First-principles data

crystal  symmetry  method  heat of formation [eV/atom]
rhombohedral HfYN<sub>2</sub>  R-3m  PET-OMAD-S (machine-learned potential)  -1.99